First-principles data

| Compound | Space group | Case | Method | Remark | Result |
|---|---|---|---|---|---|
| metal-ferroelectric-metal stack of (111)-oriented Pca2_1 Hf0.5Zr0.5O2 and Rh(111) electrodes at zero bias | - | 6 cation planes thick, ordered alloy, fcc Rh strained to fit the film, abrupt single-domain model, polarization counted from cubic fluorite, with 1/2 O removed for each outermost cation at its top interface | RPBE on r2SCAN+rVV10 geometries | not checked against measurements | ΔΦ_Bn (mean of top and bottom interfaces, up minus down polarization) -0.02 eV; energy difference between polarization states (up minus down) -0.12 J m⁻² |
| hydroxylated α-Al2O3(0001), with 5.1 terminal OH and 5.1 bridging OH per nm² | - | reaction O-H* + ZrCl4 → O-ZrCl3* + HCl (first ligand exchange), 1.37 nm² cell | RPBE//r2SCAN+rVV10 | r2SCAN+rVV10 missed its lab check on barriers | transition state energy E_TS referenced to the non-interacting reactants 1.54 eV; ΔE‡_rev (adsorbed products → TS) 0.42 eV |
| InGaZnO4 (IGZO) | P2/m | V_Zn–Ga_Zn pair, ordered cation arrangement, net magnetization 1 μB (q = +2), 0 μB (q = +1) | DD-r2SCAN | one charge is never the lowest (negative U); from an extrapolated curve; such barriers missed their lab check, and real ones can be far lower | classical thermal barrier for hole capture from the 1D configuration-coordinate model, starting charge state +1 0.01 eV |
| otherwise H-covered Si(110) | - | band of the Ge-H stretch of GeH bonded to three Si (one mode per cell) at the reacting site before the step Cl* + H* → HCl(g) (at two top atoms that face each other across a trough (Ge-Cl and Ge-H)), 1.3 nm² cell | DFT (PBEsol) | - | harmonic normal-mode frequency 2031 cm⁻¹ |
| Al(CH3)3 adsorbed on the Al/Ru termination of RuAl(110) | - | - | detailed balance with unit sticking on rev-vdW-DF2 | this method missed its lab check on binding energies | log10 k_des (s⁻¹) at 200 °C -0.7; log10 k_des (s⁻¹) at 300 °C 2.6; log10 k_des (s⁻¹) at 400 °C 4.9 |
| near-interface V_O, SiO2 on Si-strained Si0.75Ge0.25(110) | - | 2-coordinated site (all Si) in amorphous SiO2, 5.1 Å away from interface 1 | TASK | one site in one model; one charge is only metastable; the carrier is trapped on other atoms nearby; its rebonding leaves an atom further out short of a bond; the defect moves or rebonds away from this site; not converged with the cell's size; the same calculation in HSE06 missed its lab check | +2/+1 trap level above the Si0.75Ge0.25 valence band edge -0.19 eV |
| a-La2Si2O7 | - | reaction La-O + H2S → La-SH + H-O of one molecule with one La-O bond, minimum over the sampled bonds of this type | rev-vdW-DF2 on r2SCAN+rVV10 geometries | the same calculation in r2SCAN+rVV10 missed its lab check on reaction energies; a learned potential made the glass; the search is unsure in glasses with a metal; the attacked bond doesn't fully break | reaction energy relative to the gas-phase molecule and the pristine glass (negative = exothermic) -0.99 eV |
| beta-gallium(III) oxide | - | S_O–Be_Ga pair, charge -1, on the Ga site with 4 O at 1.84 to 1.87 Å and the O site with 3 Ga at 1.84 to 1.94 Å, atom: Ga with 5 O at 1.94 to 2.11 Å and 1 S at 2.26 Å, 2.3 Å from the defect | PBEsol ΔSCF on r2SCAN geometries | such values missed their lab check, which had only other elements | Ga 2p core-level shift relative to the same site in the perfect crystal -0.45 eV; Ga 2p BE shift referenced to the mean over Ga sites in the pristine host -0.52 eV |
| antiparallel bilayer of GaS sliding from AbbA BaaB to AbbA CbbC stacking | - | site order: bottom to top, uppercase = anion | rev-vdW-DF2 | not checked against measurements; this method probably binds layers somewhat too strongly | interlayer binding energy (in AbbA CbbC stacking) 15.73 meV/Å²; barrier to interlayer sliding starting from AbbA CbbC stacking 13.21 meV per unit cell; sliding barrier per area (out of AbbA CbbC stacking) 1.177 meV/Å²; E_barrier for interlayer sliding out of AbbA BaaB stacking 12.60 meV per unit cell |
| bare Cu2O(111) | - | O atom (in CH3O3S; bonded to S; one of 2 alike) of reacted MeSO3H (split into CH3O3S (on Cu) and H (on O)), coverage 0.81 per nm² | r2SCAN on r2SCAN+rVV10 geometries | another termination may be more stable; the surface is metastable, as it has a lower form; includes a rearrangement of the slab; other products may be lower | O Bader charge (ground state) -1.35 e; Bader charge on core-ionised O, counting the hole's positive charge -0.77 e; ΔN_Bader of the adsorbate (core-hole state minus ground state, overestimates charge transfer) 0.16; spread of initial-state O 1s binding-energy shifts over like sites (maximum minus minimum) 0.16 eV |
| the aqueous cleavage of the Si-C bond of Si(OH)2-CH2 in the ring Si(OH)2CH2(SiH2CH2) (a cluster model of SiC or SiCO) by HF2⁻ | - | 3 further explicit waters, etchant at 1 mol/L, associative path | LC-ωPBE-D3(BJ)/SMD//B3LYP-D4 | this method missed its lab check | ΔG of the reactant complex vs. separated reactants (25 °C) 18.4 kJ mol⁻¹; Gibbs free energy of the first transition state (Si-F bond formation) relative to the separated reactants at 25 °C 64.5 kJ mol⁻¹; Gibbs energy of the addition intermediate at 25 °C measured from the isolated reactants 60.0 kJ mol⁻¹; Gibbs free energy of TS2 (Si–C bond cleavage with 2 H transfers) relative to the separated reactants at 25 °C 90.1 kJ mol⁻¹; relative free energy of the product complex (PC) at 25 °C, with the sum of the isolated reactants set to zero -151.9 kJ mol⁻¹ |
| am-HfO2 with a surface OH concentration of 6.7 per nm² | - | Hf atom (in C6H17HfN2O; bonded to O and 2 N, and to 3 O of the surface) of the adsorbed product of the step O-Hf(NEtMe)3* + H2O → O-Hf(NEtMe)2(OH)* + HNEtMe (earlier: Hf(NEtMe)4 binds at O-H and loses NEtMe as HNEtMe), coverage = 0.84/nm2 | PBEsol ΔSCF on r2SCAN+rVV10 geometries | not checked against measurements; one small patch, and a learned potential made the glass; the product may have lower forms; less sure for a transition metal in a compound | Hf 4f7/2 BE shift (ref. Hf bound to 4 N in gaseous TEMAH) -0.28 eV |